reaction Ru(dmpd)2* → Ru(dmpd)* + dmpd* on Ru(10-11), dmpd: 2,4-dimethylpentadienyl by RPBE//rev-vdW-DF2 (remark: this method puts whole depositions too far uphill) -> Δ_rE for separately adsorbed species -2.94 eV
Si(100)-(2×1) slab fully Cl-capped at the dimers, one Cl per dimer atom, etch step Cl(g) → Cl (on its neighbour Si), with the surface's Si-Si parted (the first reaction of Cl• near the C-Si back bond of (*Si)2CCl2; once the site has reacted with 1 Cl2; C in place of the reacting Si atom), 1.18 nm² surface cell by r2SCAN+rVV10 (remark: not checked against measurements; includes the strain of a crowded layer; the path was followed in a higher electronic state; without the halogen atom's spin-orbit coupling) -> reaction energy referenced to the separated reactants -1.65 eV
dissociation of adsorbed NiI2 into NiI* and I* on Al-terminated NiAl(100) by rev-vdW-DF2 (remark: this method puts whole depositions too far uphill) -> Δ_rE for separately adsorbed species -0.15 eV
H2* → 2 H* on acac-precovered Mo(321) (2.4 acac/nm²), 1.67 nm² cell, acac: acetylacetonate by RPBE//rev-vdW-DF2 (remark: not checked against measurements; it may split as it lands) -> Δ_rE for separately adsorbed species -1.12 eV
SiH3CH3* → SiH2CH3* + H* on the Si-terminated CoSi2(111) surface with 1.8 PF3/nm² preadsorbed, surface cell area 1.12 nm² by optB88-vdW//rev-vdW-DF2 (remark: not checked against measurements) -> Δ_rE for separately adsorbed species -0.55 eV
surface reaction CH2NH_ads → CHNH_ads + H_ads on RuAl(110), Al/Ru termination by optB88-vdW//rev-vdW-DF2 (remark: not checked against measurements) -> Δ_rE for separately adsorbed species -0.51 eV
reaction Cu(CH3CH(CH2)CH3)* + H* → Cu* + CH3CH(CH3)CH3* on Al/Cu-terminated η2-CuAl(001) (axes b < c < a) by r2SCAN+rVV10//rev-vdW-DF2 (remark: this method puts whole depositions too far uphill) -> Δ_rE for separately adsorbed species 0.22 eV
elementary step cyclo[CH2CH2CH2CH2CH]* → cyclo[CH2CH2CH2CHCH]* + H* on the Al/Cu-terminated θ-CuAl2(101) surface by r2SCAN+rVV10//rev-vdW-DF2 (remark: not checked against measurements) -> Δ_rE for separately adsorbed species 0.59 eV
reaction Pt(CH3)2(Cp)* → Pt(CH3)(Cp)* + CH3* on Pt(111) by rev-vdW-DF2 (remark: this method puts whole depositions too far uphill; an adsorbate's ring lies on the surface, and has nearly left its metal) -> Δ_rE for separately adsorbed species -0.25 eV
clean MgO(100) slab, ligand transfer O* + PF5 → O-PF4* + F*, which hands F to a top Mg atom (originally bonded to 5 O), 1.41 nm² surface cell by rev-vdW-DF2//r2SCAN+rVV10 (remark: not checked against measurements; includes a rearrangement of the surface) -> reaction energy referenced to the separated reactants -0.45 eV
H transfer from adsorbed CH3C(CH2)N to the Ni/Si-terminated NiSi(010) surface (unit cell with b < a < c) to give CH3C(CH)N* and H* by r2SCAN+rVV10//rev-vdW-DF2 (remark: not checked against measurements) -> Δ_rE for separately adsorbed species 0.01 eV
amorphous Y2O3, reaction Y-O + NH3 → Y-NH2 + H-O of one molecule with one Y-O bond, at one 2.44 Å bond picked as typical, with the attacked Y bonded to 6 O, and the leaving O to 4 Y at angles of 100°, 106° and 142° to the bond by rev-vdW-DF2 on r2SCAN+rVV10 geometries (remark: the same calculation in r2SCAN+rVV10 missed its lab check on reaction energies; a learned potential made the glass; other bonds change too; the search is unsure in glasses with a metal; the attacked bond doesn't fully break; counted from a lower form of the glass) -> energy change on reaction, starting from the free gas and the gas-free glass (negative when favoured) 0.68 eV
H2* + Cl* → HCl* + H* on Al3Sc(111) (Al/Sc termination, precovered with 8.6 Cl per nm²), surface cell area 1.16 nm² by r2SCAN+rVV10//rev-vdW-DF2 (remark: not checked against measurements) -> Δ_rE for separately adsorbed species 0.88 eV
non-crystalline La2Si2O7, reaction Si-O + HF → Si-F + H-O of one molecule with one Si-O bond, at one 1.63 Å bond chosen for a low-energy saddle point, where the Si under attack has 4 O neighbours and the leaving O has 1 Si and 2 La, its other bonds lying at 94° and 133° to this one by r2SCAN on r2SCAN+rVV10 geometries (remark: the same calculation in r2SCAN+rVV10 missed its lab check on reaction energies; a learned potential made the glass; other bonds change too; the search is unsure in glasses with a metal; the molecule splits at another bond first; the attacked bond doesn't fully break) -> energy change on reaction, starting from the free gas and the gas-free glass (negative when favoured) -0.37 eV
reaction Hf(CH3O)(MeCp)2(CH3)(NH3)* → Hf(CH3O)(MeCp)2(CH3)* + NH3* on Hf/N-terminated HfN(100) by rev-vdW-DF2 (remark: this method puts whole depositions too far uphill) -> Δ_rE for separately adsorbed species -0.26 eV
fluorinated wurtzite ZnO(0001), with 5.6 bridging F per nm², etch step *ZnF2 + *O + HF(g) + H2O(g) → *ZnF2-F + *O-H + H2O(g), where F is shared with Zn and Zn (HF splitting its H-F bond over ZnF2 and O, with H2O as the proton's relay), 1.08 nm² surface cell by ωB97M-V//r2SCAN+rVV10 (remark: not checked against measurements; other bonds change too; the polar slab has an unscreened field; the product isn't quite the equation's) -> ΔE_r from isolated reactants to desorbed products -0.76 eV, ΔE from separated reactants to adsorbed products, prior to desorption -1.87 eV, E_des of the gaseous product 1.11 eV
the reaction cyclo[CH(SiI)CHCHCHCH]* → cyclo[CH(Si)CHCHCHCH]* + I* on Si-terminated HfSi(210) (axes b < c < a) by RPBE//rev-vdW-DF2 (remark: not checked against measurements) -> Δ_rE for separately adsorbed species 0.15 eV
Rh(CO)2(ads) → Rh(CO)(ads) + CO(ads) on RhAl(110) (Al/Rh termination, Al precoverage 11.9 nm⁻²), surface cell area 1.01 nm² by r2SCAN+rVV10//rev-vdW-DF2 (remark: this method puts whole depositions too far uphill; the surface itself rearranges) -> Δ_rE for separately adsorbed species -0.69 eV
OH-terminated α-cristobalite SiO2(101) with 4.9 OH nm⁻² as single silanols, reaction Sn-O-H* + SiH3(NiPr2) → Sn-O-SiH3* + HNiPr2 (next cycle's ligand exchange; following O-H* + SnCl4 → O-SnCl3* + HCl and then O-SnCl3* + H2O → O-SnCl2(OH)* + HCl and then O-SnCl2(OH)* + H2O → O-SnCl(OH)2* + HCl and then O-SnCl(OH)2* + H2O → O-Sn(OH)3* + HCl; the grafted Sn is bonded to one O and one OH of the surface), 1.63 nm² supercell by HSE06-D3(BJ)//r2SCAN+rVV10 with a ωB97M-V cluster correction (remark: not checked against measurements; other bonds change too; the starting surface has a lower form) -> ΔE from infinitely separated reactants to infinitely separated products -1.17 eV, reaction energy ΔE_r before product desorption, referenced to the separated reactants -2.05 eV, gaseous product desorption energy 0.88 eV
borosilicate glass with four B to 15 Si (modelled as Si30B8O72), reaction Si-O + H2 → Si-H + H-O of one molecule with one Si-O bond, at one 1.62 Å bond picked for a low transition state, with the attacked Si bonded to 4 O, and the leaving O to 1 B and 1 Si at an angle of 136° to the bond by r2SCAN on r2SCAN+rVV10 geometries (remark: the same calculation in r2SCAN+rVV10 missed its lab check on reaction energies; the glass is a bond-switching model) -> energy change on reaction, starting from the free gas and the gas-free glass (negative when favoured) 0.94 eV
otherwise clean Ge(001) surface in its 2×1 reconstruction under −3.0% in-plane strain, reaction SiH3* → SiH2* + H* (decomposition of an adsorbed fragment; the group's H moves to a surface Ge atom that is three or more bonds from its site, and its Si atom bonds to a surface Ge atom that is two bonds from its site) at the two atoms of one dimer (Ge-SiH3 and Ge-H), 2.41 nm² surface cell by HSE06-D3(BJ)//r2SCAN+rVV10 (remark: not checked against measurements; a state with two lone dangling bonds may have a lower, spin-polarized form) -> Δ_rE 0.27 eV
otherwise unpassivated InP(110) surface, reaction H* + H* → H2(g) (recombinative desorption) at two top atoms that face each other across a trough (In-H and P-H), 1.47 nm² surface cell by HSE06-D3(BJ)//r2SCAN+rVV10 (remark: not checked against measurements) -> reaction energy to the separated products -0.02 eV, reaction energy to the adsorbed products, before desorption -0.14 eV, product desorption energy 0.12 eV
AlH2(N(CH3)2)* → AlH2* + N(CH3)2* on the Al-terminated Ni2Al3(10-11) surface by optB88-vdW//rev-vdW-DF2 (remark: this method puts whole depositions too far uphill) -> Δ_rE for separately adsorbed species 0.14 eV
reaction Ti(N(CH3)2)3(Cp)* → Ti(CH3NCH2)(N(CH3)2)2(Cp)* + H* on N/Ti-terminated TiN(100) by r2SCAN+rVV10//rev-vdW-DF2 (remark: this method puts whole depositions too far uphill) -> Δ_rE for separately adsorbed species -0.09 eV